Computed values

1. AlMe3 adsorbed on bare θ-TaN(0001), ending in Ta, adsorbed as the whole molecule, 1.12 per square nanometre: vdW-DF2 (remark: the same calculation in r2SCAN+rVV10 missed its lab check; counts from the monomer, though the vapour can be largely dimers; the surface is metastable, as it has a lower form; at best metastable, as a reacted form is lower in r2SCAN+rVV10) adsorption energy, negative when adsorption is favourable -1.14 eV